Calculations on a vacuum-separated ZrO2 (-111) slab containing 6 cation layers and constructed from the monoclinic structure (space group P21/c) (Zr-site Ba doping in the second metal layer, 1 Ba and 1 vacant O site per 44 Å² of film, uncapped) with r²SCAN+rVV10 (remark: not checked against measurements) yield an E_sol per Ba (rocksalt BaO → monoclinic ZrO2) of 1.443 eV per Ba and a doping-induced change in the vacuum level difference (dopant-side surface minus opposite surface) of -0.41 eV.